DFT results

1. hydroxylated m-HfO2(-111) slab with 2.3 singly coordinated and 2.3 bridge-bonded OH groups per nm² of surface, surface Hf atom (bonded to 6 O, and to I of the adsorbate; 1.5 Å below the adsorbate-free surface's top heavy atom) beside reacted HI (split into I (on Hf) and H (on O)), adsorbed at an areal density of 0.76/nm²: PBEsol ΔSCF on r2SCAN+rVV10 geometries (remark: its lab check passed, but had no case like this; its calibration, in a metal, may not carry over; other products may be lower; less sure for a transition metal in a compound) core-level Hf 4f7/2 binding energy (from the vacuum level of the adsorbate-free surface, calibrated to one measured line) 20.99 eV
2. SiO2(101) (α-cristobalite, OSiMe3: 2.4 nm⁻², OH: 2.4 nm⁻²), Hf atom (bonded to 4 Br, and to O of the surface) of intact adsorbed HfBr4, adsorbed at an areal density of 0.61/nm²: PBEsol ΔSCF on r2SCAN+rVV10 geometries (remark: its lab check passed, but had no case like this; one of several forms of this termination; its calibration, in a metal, may not carry over; less sure for a transition metal in a compound) core-level Hf 4f7/2 binding energy (from the vacuum level of the adsorbate-free surface, calibrated to one measured line) 22.01 eV